| Compound | Space group | Method | Remark | Formation energy [eV/atom] |
|---|---|---|---|---|
| ordered Cr2Al0.5Ga0.5 | P4/nmm | r²SCAN | doubtful: a missing or small moment may come from starting with too little spin, or none | 0.08 |
| Ta3Al4 | Immm | PET-OMat-S (machine-learned potential) | - | -0.18 |
| In3Al5PAs7 | Pm | SCAN+rVV10 | doubtful: it includes the strain energy of another functional's geometry | -0.47 |
| Bi1 Na1 Zn1 | P4/nmm | PBEsol | - | -0.19 |